According to r²SCAN+rVV10, Al<sub>2</sub>K<sub>3</sub>Sb<sub>3</sub> (space group #63) has a mean Bader basin volume V<sub>Bader</sub> of K of 24.3 Å³, a mean Bader basin volume V<sub>Bader</sub> of Al of 11.1 Å³ and a mean Bader basin volume V<sub>Bader</sub> of Sb of 58.7 Å³. According to r2SCAN meta-GGA, YRh2In (space group P4/mmm) has a mean Bader basin volume V<sub>Bader</sub> of Y of 14.0 Å³, a mean Bader basin volume V<sub>Bader</sub> of Rh of 21.2 Å³ and a mean Bader basin volume V<sub>Bader</sub> of In of 16.2 Å³. At the r2SCAN meta-GGA level, Ca<sub>2</sub>Ge<sub>4</sub>YZn<sub>4</sub> (space group #71) shows a mean Bader basin volume V<sub>Bader</sub> of Ca of 14.2 Å³, a mean Bader basin volume V<sub>Bader</sub> of Y of 17.1 Å³, a mean Bader basin volume V<sub>Bader</sub> of Zn of 18.1 Å³ and a mean Bader basin volume V<sub>Bader</sub> of Ge of 25.2 Å³. According to r2SCAN meta-GGA, Ce<sub>6</sub>CoPuTl<sub>2</sub> (space group #225) has a mean Bader basin volume V<sub>Bader</sub> of Ce of 24.1 Å³, a mean Bader basin volume V<sub>Bader</sub> of Pu of 19.9 Å³, a mean Bader basin volume V<sub>Bader</sub> of Co of 20.2 Å³ and a mean Bader basin volume V<sub>Bader</sub> of Tl of 40.2 Å³. According to r2SCAN meta-GGA, FeH<sub>6</sub>Li<sub>4</sub> (space group #167) has a mean Bader basin volume V<sub>Bader</sub> of Li of 3.5 Å³, a mean Bader basin volume V<sub>Bader</sub> of Fe of 11.8 Å³ and a mean Bader basin volume V<sub>Bader</sub> of H of 9.8 Å³. At the r2SCAN meta-GGA level, Ti3Pt3Al2 (space group P63/mcm) shows a mean Bader basin volume V<sub>Bader</sub> of Ti of 11.4 Å³, a mean Bader basin volume V<sub>Bader</sub> of Pt of 26.7 Å³ and a mean Bader basin volume V<sub>Bader</sub> of Al of 6.1 Å³. According to r²SCAN+U, Ca<sub>3</sub>CoO<sub>6</sub>Rh (space group #15) has a mean Bader basin volume V<sub>Bader</sub> of Ca of 11.4 Å³, a mean Bader basin volume V<sub>Bader</sub> of Co of 10.3 Å³, a mean Bader basin volume V<sub>Bader</sub> of Rh of 10.1 Å³ and a mean Bader basin volume V<sub>Bader</sub> of O of 12.7 Å³. At the r2SCAN meta-GGA level, Au<sub>3</sub>Ga<sub>7</sub>La (space group #167) shows a mean Bader basin volume V<sub>Bader</sub> of La of 21.3 Å³, a mean Bader basin volume V<sub>Bader</sub> of Au of 23.9 Å³ and a mean Bader basin volume V<sub>Bader</sub> of Ga of 16.2 Å³. At the r2SCAN meta-GGA level, Al<sub>4</sub>LaSc<sub>5</sub> (space group #123) shows a mean Bader basin volume V<sub>Bader</sub> of La of 34.5 Å³, a mean Bader basin volume V<sub>Bader</sub> of Sc of 14.3 Å³ and a mean Bader basin volume V<sub>Bader</sub> of Al of 27.2 Å³. According to r2SCAN meta-GGA, Ca<sub>3</sub>In<sub>2</sub>Zn<sub>2</sub> (space group #65) has a mean Bader basin volume V<sub>Bader</sub> of Ca of 15.4 Å³, a mean Bader basin volume V<sub>Bader</sub> of Zn of 24.8 Å³ and a mean Bader basin volume V<sub>Bader</sub> of In of 41.2 Å³. At the r2SCAN meta-GGA level, CaGe<sub>2</sub>N<sub>4</sub>Sr (space group #82) shows a mean Bader basin volume V<sub>Bader</sub> of Sr of 16.3 Å³, a mean Bader basin volume V<sub>Bader</sub> of Ca of 12.8 Å³, a mean Bader basin volume V<sub>Bader</sub> of Ge of 9.2 Å³ and a mean Bader basin volume V<sub>Bader</sub> of N of 15.6 Å³. At the r2SCAN meta-GGA level, FeTeSe (space group Pmn21) shows a mean Bader basin volume V<sub>Bader</sub> of Fe of 12.4 Å³, a mean Bader basin volume V<sub>Bader</sub> of Te of 29.1 Å³ and a mean Bader basin volume V<sub>Bader</sub> of Se of 25.6 Å³. At the r2SCAN meta-GGA level, K<sub>4</sub>O<sub>12</sub>PbU<sub>3</sub> (space group #229) shows a mean Bader basin volume V<sub>Bader</sub> of K of 19.3 Å³, a mean Bader basin volume V<sub>Bader</sub> of Pb of 20.1 Å³, a mean Bader basin volume V<sub>Bader</sub> of U of 14.3 Å³ and a mean Bader basin volume V<sub>Bader</sub> of O of 15.9 Å³. At the r2SCAN meta-GGA level, GaIrMgRh (space group #216) shows a mean Bader basin volume V<sub>Bader</sub> of Mg of 4.7 Å³, a mean Bader basin volume V<sub>Bader</sub> of Rh of 18.2 Å³, a mean Bader basin volume V<sub>Bader</sub> of Ir of 21.8 Å³ and a mean Bader basin volume V<sub>Bader</sub> of Ga of 11.2 Å³. At the r²SCAN+rVV10 level, InTe<sub>2</sub>Y (space group #38) shows a mean Bader basin volume V<sub>Bader</sub> of Y of 16.9 Å³, a mean Bader basin volume V<sub>Bader</sub> of In of 22.7 Å³ and a mean Bader basin volume V<sub>Bader</sub> of Te of 37.3 Å³. According to r2SCAN meta-GGA, Sc3Au4Si4 (space group Immm) has a mean Bader basin volume V<sub>Bader</sub> of Sc of 11.6 Å³, a mean Bader basin volume V<sub>Bader</sub> of Au of 22.3 Å³ and a mean Bader basin volume V<sub>Bader</sub> of Si of 17.0 Å³. According to r²SCAN+U, Ce<sub>3</sub>Na<sub>5</sub>O<sub>8</sub> (space group #166) has a mean Bader basin volume V<sub>Bader</sub> of Na of 8.7 Å³, a mean Bader basin volume V<sub>Bader</sub> of Ce of 16.5 Å³ and a mean Bader basin volume V<sub>Bader</sub> of O of 17.4 Å³. According to r2SCAN meta-GGA, CaMg<sub>2</sub>Zn (space group #63) has a mean Bader basin volume V<sub>Bader</sub> of Ca of 16.4 Å³, a mean Bader basin volume V<sub>Bader</sub> of Mg of 18.9 Å³ and a mean Bader basin volume V<sub>Bader</sub> of Zn of 43.6 Å³. According to r²SCAN+rVV10, Y5Cu2Te2 (space group Cmce) has a mean Bader basin volume V<sub>Bader</sub> of Y of 17.9 Å³, a mean Bader basin volume V<sub>Bader</sub> of Cu of 29.9 Å³ and a mean Bader basin volume V<sub>Bader</sub> of Te of 41.2 Å³. According to r²SCAN+U, F<sub>8</sub>Li<sub>2</sub>NpSr (space group #5) has a mean Bader basin volume V<sub>Bader</sub> of Li of 3.1 Å³, a mean Bader basin volume V<sub>Bader</sub> of Sr of 15.8 Å³, a mean Bader basin volume V<sub>Bader</sub> of Np of 15.2 Å³ and a mean Bader basin volume V<sub>Bader</sub> of F of 15.0 Å³. At the r2SCAN meta-GGA level, CoCuLa<sub>2</sub>N (space group #123) shows a mean Bader basin volume V<sub>Bader</sub> of La of 22.4 Å³, a mean Bader basin volume V<sub>Bader</sub> of Co of 17.3 Å³, a mean Bader basin volume V<sub>Bader</sub> of Cu of 24.8 Å³ and a mean Bader basin volume V<sub>Bader</sub> of N of 12.0 Å³. At the r2SCAN meta-GGA level, B<sub>6</sub>CaIr<sub>12</sub> (space group #166) shows a mean Bader basin volume V<sub>Bader</sub> of Ca of 13.7 Å³, a mean Bader basin volume V<sub>Bader</sub> of Ir of 16.0 Å³ and a mean Bader basin volume V<sub>Bader</sub> of B of 6.6 Å³. According to r2SCAN meta-GGA, La<sub>11</sub>Ni<sub>4</sub>Zn<sub>9</sub> (space group #65) has a mean Bader basin volume V<sub>Bader</sub> of La of 24.5 Å³, a mean Bader basin volume V<sub>Bader</sub> of Ni of 19.8 Å³ and a mean Bader basin volume V<sub>Bader</sub> of Zn of 25.2 Å³. At the r2SCAN meta-GGA level, CoSY<sub>2</sub> (space group #63) shows a mean Bader basin volume V<sub>Bader</sub> of Y of 16.9 Å³, a mean Bader basin volume V<sub>Bader</sub> of Co of 24.5 Å³ and a mean Bader basin volume V<sub>Bader</sub> of S of 27.2 Å³. At the r2SCAN meta-GGA level, Al<sub>4</sub>Cu<sub>3</sub>GaLa<sub>2</sub> (space group #115) shows a mean Bader basin volume V<sub>Bader</sub> of La of 22.4 Å³, a mean Bader basin volume V<sub>Bader</sub> of Cu of 23.4 Å³, a mean Bader basin volume V<sub>Bader</sub> of Ga of 24.2 Å³ and a mean Bader basin volume V<sub>Bader</sub> of Al of 12.8 Å³. According to r2SCAN meta-GGA, Mo2Rh9Pd (space group P4/mmm) has a mean Bader basin volume V<sub>Bader</sub> of Mo of 12.3 Å³, a mean Bader basin volume V<sub>Bader</sub> of Rh of 14.4 Å³ and a mean Bader basin volume V<sub>Bader</sub> of Pd of 14.5 Å³. At the r²SCAN+U+rVV10 level, CH<sub>7</sub>ClCuN<sub>2</sub>O<sub>6</sub> (space group #62) shows a mean Bader basin volume V<sub>Bader</sub> of Cu of 10.3 Å³, a mean Bader basin volume V<sub>Bader</sub> of C of 5.3 Å³, a mean Bader basin volume V<sub>Bader</sub> of O of 15.7 Å³, a mean Bader basin volume V<sub>Bader</sub> of N of 14.7 Å³, a mean Bader basin volume V<sub>Bader</sub> of H of 3.7 Å³ and a mean Bader basin volume V<sub>Bader</sub> of Cl of 5.5 Å³. According to r2SCAN meta-GGA, Ag2Zn (space group P-3m1) has a mean Bader basin volume V<sub>Bader</sub> of Ag of 17.4 Å³ and a mean Bader basin volume V<sub>Bader</sub> of Zn of 13.9 Å³. According to r²SCAN+rVV10, SbSn<sub>2</sub> (space group #139) has a mean Bader basin volume V<sub>Bader</sub> of Sn of 26.4 Å³ and a mean Bader basin volume V<sub>Bader</sub> of Sb of 28.5 Å³. At the r²SCAN+rVV10 level, Ga<sub>4</sub>Se<sub>7</sub>Si (space group #7) shows a mean Bader basin volume V<sub>Bader</sub> of Ga of 14.4 Å³, a mean Bader basin volume V<sub>Bader</sub> of Si of 25.5 Å³ and a mean Bader basin volume V<sub>Bader</sub> of Se of 32.1 Å³. According to r2SCAN meta-GGA, AlAuTm (space group #62) has a mean Bader basin volume V<sub>Bader</sub> of Tm of 15.8 Å³, a mean Bader basin volume V<sub>Bader</sub> of Au of 33.6 Å³ and a mean Bader basin volume V<sub>Bader</sub> of Al of 10.5 Å³. According to r2SCAN meta-GGA, La<sub>3</sub>N<sub>6</sub>Ti<sub>2</sub> (space group #139) has a mean Bader basin volume V<sub>Bader</sub> of La of 18.9 Å³, a mean Bader basin volume V<sub>Bader</sub> of Ti of 8.0 Å³ and a mean Bader basin volume V<sub>Bader</sub> of N of 14.6 Å³.